First-principles data

hexagonal Cs3V2Cl9 in P63/mmc, hexagonal; r2SCAN+U+rVV10; highest phonon frequency ω_max 372 cm-1; highest zone-center longitudinal optical phonon frequency 371 cm-1; average phonon frequency ⟨ω⟩ 153 cm-1; Debye characteristic temperature from the first moment of the phonon spectrum 293 K; largest gap in the vibrational density of states (VDOS) 49 cm-1; zero-point energy correction 28.4 meV per atom
orthorhombic CsVO3 in Pbcm, orthorhombic; DFT (r2SCAN); mean Cs on-site force constant 35 N/m; mean V on-site force constant 798 N/m; mean O on-site force constant 250 N/m
trigonal Sc2O2S in P-3m1, trigonal; DFT (r2SCAN); ε_inf 5.82; ionic dielectric constant 12.1; refractive index n 2.41; birefringence 0.008; reflectance in the transparent region below the gap 0.171; electronic dipole polarizability 9.94 Å³ per formula unit
MoRhP in Pnma; DFT (r2SCAN); ΔHf -0.64 eV/atom
orthorhombic KSr4(BO3)3 in Ama2, orthorhombic, n-type conduction; r2SCAN+SOC; S (600 K, doping 1e+18 cm⁻³) -496 μV/K; S (600 K, doping 1e+19 cm⁻³) -301 μV/K; S (600 K, doping 1e+20 cm⁻³) -127 μV/K
tetragonal ordered Ge0.5Si0.5O2 in I-4, tetragonal; DFT (r2SCAN); electronic band gap at room temperature from the r2SCAN meta-GGA 4.47 eV
orthorhombic ordered Mg0.5Zn0.5F2 in Pnc2, orthorhombic; DFT (r2SCAN); frequency of the highest polar LO mode 580 cm-1
NbO(PO4) in Pna21; DFT (r2SCAN); rms displacement u_rms of Nb along [100] at T = 298 K 0.070 Å; root mean square displacement (RMSD) of Nb along the crystallographic b axis at 298 K 0.067 Å; rms displacement of Nb along c at 298 K 0.069 Å; rms displacement u_rms of P along [100] at T = 298 K 0.067 Å; root mean square displacement (RMSD) of P along the crystallographic b axis at 298 K 0.070 Å; rms displacement of P along c at 298 K 0.070 Å
Cs2MoSe4 in Pnma, at 300 K; r2SCAN+rVV10; median mean free path of heat-carrying phonons 9.6 nm; median group speed of heat-conducting phonon modes 1.2 km s⁻¹; median relaxation time of heat-carrying phonons 7.0 ps
triclinic KPr(SO4)2 in P-1, triclinic; DFT (r2SCAN); strongest IR peak position 1152 cm-1; integrated intensity of the strongest infrared absorption band 1842 km/mol; total IR intensity 7453 km/mol; frequency of the highest polar LO mode 1257 cm-1
monoclinic La2BiO5 in C2, monoclinic; DFT (r2SCAN); static k value 20.8
tetragonal Cs2UO4 in I4/mmm, tetragonal; r2SCAN+SOC; undoped electrical conductivity over relaxation time at 900 K 0.00082 ×10¹⁸ per Ω m s